formula, space group, system, theory, remark, result
orthorhombic Mn₂FePd₆, "Fmmm, no. 69", +4.5% shear strain between [100] and [010], GGA-PBEsol, not the ground state, net magnetization 1.38 μ_B/atom
rhombohedral NaLiTiTeO₆, "R3, no. 146", -, BEEF-vdW, -, heat of formation -2.02 eV atom⁻¹
InBN2, P3m1, on the lattice of GaBN2, r²SCAN, -, electron effective mass m* 0.32 m_e
orthorhombic Mg₂LiCd₃Cu₂, "C222, no. 21", -, SevenNet-l3i5 (machine-learned potential), -, mean atomic volume 17.7 Å³/atom
Ag2I4BrCl, Pm, -, PET-OMAD-S+D3(BJ) (machine-learned potential), -, frequency of the lowest Γ-point optical mode (negative values denote imaginary frequencies) 22.17 cm^-1
orthorhombic Y₂Fe₂In, "Cmmm, no. 65", -0.8% biaxial strain in the (010) plane, r²SCAN, -, DOS within ~0.2 eV of EF 0.802 states/eV per atom; strain-induced change in total energy 1.244 meV atom⁻¹; mean in-plane stress σ∥ (positive = tensile) -1.208 GPa
cubic WCo₂, "Fd3̄m, no. 227", spins ferromagnetic, GGA-PBEsol, -, heat of formation -0.03 eV atom⁻¹
tetragonal La₂CoNiCu₂Si₄, "P4mm, no. 99", +3% biaxial strain in the (110) plane, rMS-RPBEl, doubtful, DOS within ~0.2 eV of EF 0.532 states/eV per atom
hexagonal Zr₅Tl, "P6̄2m, no. 189", -, r²SCAN-L, doubtful: it includes the strain energy of another functional's geometry, heat of formation 0.00 eV atom⁻¹
rhombohedral Ti₃MoCu₃, "R3m, no. 160", at 4.5 GPa, SOGGA, -, computed electronic band gap 0.00 eV
monoclinic FeCo₃Au₃, "Cm, no. 8", -, EAM (force field), -, frequency of the lowest Γ-point optical mode (negative values denote imaginary frequencies) 62.71 cm^-1
Sc2TlInSe4, P2/m, -, revTPSS, doubtful: it includes the strain energy of another functional's geometry, heat of formation -1.27 eV atom⁻¹
orthorhombic InAl₃P₄, "Amm2, no. 38", +2% biaxial strain in the (100) plane, HSE, -, computed direct band gap 2.048 eV
tetragonal RbCdCl₂Br, "P4/mmm, no. 123", -, r²SCAN, -, mh* (harmonic average over directions) 0.566 m_e; arithmetic mean of the Voigt and Reuss shear moduli 15.04 GPa; polycrystalline Young's modulus (Hill) 39.28 GPa; single-crystal elastic constant C11 63.36 GPa; single-crystal elastic constant C12 21.62 GPa
Sc6Sn2O, P-3m1, -, r²SCAN+rVV10, -, computed electronic band gap 0.00 eV
Cr3Se4, P-1, +1.5% biaxial strain in the (001) plane, GGA-PBEsol, -, net magnetization 0.00 μ_B/atom
tetragonal Nb₅Cu, "P4/mmm, no. 123", -, HSE, -, computed electronic band gap 0.00 eV
orthorhombic VAu₂, "Immm, no. 71", -, PBEsol+SOC, not the ground state, computed electronic band gap 0.00 eV
monoclinic Pd₅P, "C2/m, no. 12", -, MACE-MPA-0 (machine-learned potential), without LO-TO splitting, top zone-centre optical mode 351 cm^-1
tetragonal HfTiNi₂Cu₂In₂, "P4̄m2, no. 115", P-4m2 order with 67% unlike pairs, BEEF-vdW, doubtful: it includes the strain energy of another functional's geometry, relative energy vs. the P4̄m2 ordering with 100% heteroatomic pairs 152.2 meV atom⁻¹
trigonal Ce₂ZrO₆, "P3̄m1, no. 164", -, GGA-PBEsol, without LO-TO splitting, top zone-centre optical mode 562 cm^-1
hexagonal Mn₄GaAlN₂, "P6̄m2, no. 187", on the lattice of Ti4GaAlN2, GGA-PBEsol, -, mean nearest-neighbour (NN) spacing 2.225 Å; average nearest-neighbor distance at the 3-coordinate Mn site 2.015 Å
C8H10N2, P21/c, -, r²SCAN+D3(BJ), -, electron effective mass m* 1.61 m_e
tetragonal La₄InSnGe₄, "P4/m, no. 83", -, r²SCAN, -, mean atomic volume 26.5 Å³/atom